DFT results

Ni6IrPt (space group P4/mmm, tetragonal) | DFT (r2SCAN) | nearest neighbours (Ni–Ir) 2.54 Å | nearest neighbours (Ni–Ni) 2.54 Å | nearest neighbours (Ni–Pt) 2.55 Å
La2RhBi4 (space group P-4m2, tetragonal) | r2SCAN+rVV10 | nearest neighbours (Rh–Bi) 2.67 Å | nearest neighbours (La–Rh) 3.23 Å | nearest neighbours (Bi–Bi) 3.27 Å
Gd(HSO4)3 (space group P63, hexagonal) | DFT (r2SCAN) | nearest neighbours (H–O) 0.98 Å | nearest neighbours (S–O) 1.44 Å | nearest neighbours (Gd–O) 2.38 Å
Cs2NbIBr5 (space group I4mm, tetragonal) | r2SCAN+rVV10 | nearest neighbours (Nb–Br) 2.58 Å | nearest neighbours (Nb–I) 2.82 Å | nearest neighbours (Cs–I) 3.83 Å